compound & case & theory & remark & energy change of the reaction (products minus reactants) [eV] \\
\hline
a Si dangling bond (backed by two Ge and one O) near the interface of HfO2/SiO2 on Si0.75Ge0.25(001) strained to Si & 0.4 Å into the Si0.75Ge0.25 from interface 4, the lower (001) face of Si0.75Ge0.25 against SiO2, total charge 0, reaction: Si• + HF → Si-F + H & HISS & one path at one site in one model; the molecule starts bonded to another atom; the released atom ends up bonded, not free; an end point may not be fully relaxed; the path dips below its start; not checked against measurements & -1.25 \\
ordinary bond between two As atoms in the near-interface region of Al$_2$O$_3$ on (001)-oriented, As-terminated In$_{0.5}$Ga$_{0.5}$As & 1.2 Å into the In0.5Ga0.5As from interface 2, the lower As-terminated (001) face of In0.5Ga0.5As against Al2O3, total charge 0, reaction: among the atoms of As-As + HF, a step that breaks As-H, As-As and Al-F and forms As-As, As-H, Al-O, Al-F, O-Al and Al-F & DFT-HSE06 & one path at one site in one model; not checked against measurements & -0.96 \\
O vacancy near the nitrided SiO$_2$/4H-SiC interface (polar faces) & 2.3 Å into the amorphous SiO2 from interface 1, the Si face, (0001), of 4H-SiC against nitrided SiO2, total charge 0, reaction: among the atoms of Si-Si + HF, a step that breaks Si-Si and F-H and forms Si-H, Si-H and Si-F & DFT-r2SCAN & one path at one site in one model; not checked against measurements & 0.15 \\
an O vacancy near the interface of Al2O3 on Al0.25Ga0.75N(0001) & 1.7 Å into the amorphous Al2O3 from interface 2, the N face, (000-1), of Al0.25Ga0.75N against Al2O3, total charge +1, reaction: H in the O vacancy → the vacancy + H on a nearby anion & DFT-r2SCAN & one path at one site in one model; the products have a lower arrangement; not checked against measurements & 2.61 \\
threefold-coordinated Ga atom with one dangling bond and three N neighbours, near the interface between SiO$_2$ and the polar faces of GaN & 0.7 Å into the GaN from interface 1, the Ga face, (0001), of GaN against SiO2, total charge 0, reaction: among the atoms of Ga-H + HCl, a step that breaks Ga-H and O-H and forms Ga-Cl and H-H & RPBE & one path at one site in one model; not checked against measurements & -0.08 \\
O vacancy near the SiO$_2$/Si$_{0.75}$Ge$_{0.25}$(001) interface, Si$_{0.75}$Ge$_{0.25}$ coherently strained to Si & 0.9 Å into the Si0.75Ge0.25 from interface 1, total charge 0, reaction: Si-Si + HCl → Si-Cl + H-Si & RPBE & one path at one site in one model; an end point may not be fully relaxed; not checked against measurements & -0.85 \\
ordinary Hf-O bond in the near-interface region of a-HfO$_2$ on a-SiO$_2$, model 2 & 0.9 Å into the amorphous HfO2 from interface 1, total charge 0, reaction: among the atoms of Hf-O + H2, a step that breaks Hf-O and H-H and forms Hf-O, Hf-H, Hf-O and O-H & HISS & one path at one site in one model; may include a change elsewhere in the stack; the end differs between HSE06 and r2SCAN; not checked against measurements & 0.02 \\
V_O defect in the interface region of GeO$_2$ on Ge(001) & 0.6 Å into the amorphous GeO2 from interface 1, total charge 0, reaction: among the atoms of Ge-Ge + NH3, a step that breaks N-H and forms Ge-H & RPBE & one path at one site in one model; an end point may not be fully relaxed; the path dips below its start; not checked against measurements & 0.18 \\
near-interface oxygen vacancy in a-La$_2$O$_3$/a-SiO$_2$ & 1.2 Å into the amorphous SiO2 from interface 1, total charge 0, reaction: Si-Si + H2O → Si-OH + H-Si & HISS & one path at one site in one model; the reactants have a lower arrangement; not checked against measurements & -1.65 \\
near-interface oxygen vacancy in a-La$_2$O$_3$/a-HfO$_2$ & 0.5 Å into the amorphous La2O3 from interface 1, total charge +2, reaction: among the atoms of H in the O vacancy + H on a nearby anion, a step that breaks La-O, La-O, La-O, La-O, La-H, Hf-O, Hf-H and O-H and forms La-H, La-O, La-O, La-O, La-H, La-H, O-H, Hf-O and Hf-H & HISS & one path at one site in one model; may include a change elsewhere in the stack; the reactants have a lower arrangement; not checked against measurements & -0.05 \\
regular Hf-O bond near the interface of HfO$_2$ on Ge(001) & 1.8 Å into the amorphous HfO2 from interface 1, the upper (001) face of Ge against HfO2, total charge 0, reaction: Hf-O + H2 → Hf-H + H-O & DFT-HSE06 & one path at one site in one model; an end point may not be fully relaxed; not checked against measurements & 0.98 \\
three-coordinated Si defect (2 × Si, 1 × O neighbors) near the interface of Si(001) with HfSiO$_4$ & 0.6 Å into the Si from interface 2, the lower (001) face of Si against HfSiO4, total charge 0, reaction: Si• + HCl → Si-Cl + H & r2SCAN+rVV10 & one path at one site in one model; the released atom ends up bonded, not free; an end point may not be fully relaxed; the path dips below its end; not checked against measurements & -0.27 \\
O vacancy near the interface of amorphous SiO$_2$ on monolayer MoS$_2$ & 4.5 Å into the amorphous SiO2 from interface 1, total charge 0, reaction: Si-Si + H2O → Si-OH + H-Si & RPBE & one path at one site in one model; may include a change elsewhere in the stack; the reactants have a lower arrangement; the products have a lower arrangement; not checked against measurements & -0.35 \\
normal Si-O bond at the orthorhombic Hf$_{0.5}$Zr$_{0.5}$O$_2$(100)/amorphous SiO$_2$ interface & 0.6 Å into the amorphous SiO2 from interface 1, total charge 0, reaction: among the atoms of Si-O + NH3, a step that breaks Hf-O, Hf-O and N-H and forms Hf-O and O-H & HISS & one path at one site in one model; not checked against measurements & 2.52 \\
a Si dangling bond (backed by three Si) near the interface of HfO2 on Si(001) & 0.7 Å into the Si from interface 2, the lower (001) face of Si against HfO2, total charge 0, reaction: Si-F + H2O → Si-OH + HF & r2SCAN+rVV10 & one path at one site in one model; an end point may not be fully relaxed; the path dips below its start; the path dips below its end; not checked against measurements & 0.30 \\